First-principles data

formula	space group	method	average distance from Ru to its 10 nearest neighbors [Å]	average distance from Fe to its 10 nearest neighbors [Å]
FeOs2RuAl8	Pm	r2SCAN meta-GGA	2.635	2.599